According to r2SCAN+U, Fe2GeO5 in P-1, no. 2 has a G of 75 GPa and an E-modulus of 191 GPa. At the DFT-r2SCAN level, the (321) surface of Mg4Al6O12Te in I-43m (remark: may be polar) shows a specific surface energy of 1.63 J m⁻². According to DFT-r2SCAN, triclinic potassium gadolinium double molybdate has a calculated bandgap of 3.84 eV. According to an estimate of Eu²⁺'s light (r2SCAN+U ΔSCF and a learned potential's force constants, scaled to measurement), B6Ge2O16Sr3 in P-1, no. 2 has a predicted 5d → 4f emission energy Eem of Eu²⁺ of 2.37 eV. According to r2SCAN+rVV10, Hf2O6Ti in Pbcn, no. 60 has a crystal density of 8.18 g/cm3, a decomposition energy (negative if stable) of 24 meV per atom and an atomization energy per atom of 7.61 eV atom⁻¹. At the DFT-HSE06 level, Br4GeMg in P2/m, no. 10 shows a calculated Eg (direct) of 3.81 eV. According to r2SCAN+rVV10, CuZnAuSnS4 in I-4 has an E_f of -0.43 eV atom⁻¹. According to DFT-PBEsol, the dizirconium silicide(1 0 3) surface in I4/mcm, no. 140 has a work function of 3.68 eV. At the DFT-r2SCAN level, MgO5Sn2 in Cmcm, no. 63 shows a hole polaron level depth (ε_pol − E_VBM) of 2.09 eV, an energy gain upon hole self-trapping of 0.78 eV and a STH level depth on oxygen of 2.09 eV. According to DFT-HSE06, RbTlSiS3 in C2/m has a net spin moment of 0.00 Bohr magnetons per atom. According to the RPA on parting layers (on PBEsol's orbitals, with r2SCAN+rVV10's spacing and relaxation), MgAl2H8 in P-3m1 has an E_exf (RPA) of 16.0 meV/Å^2. At the DFT-HSE06 level, CuHg2GaSe4 in I-42m shows a V/N of 25.6 Å³ per atom.